Calculated properties

Ti2AlAg (P4/mmm)
functional: DFT-LDA
remark: doubtful: it includes the strain energy of another functional's geometry
E_mix (ref. TiAl and TiAg, both P4/mmm): -15.36 meV per atom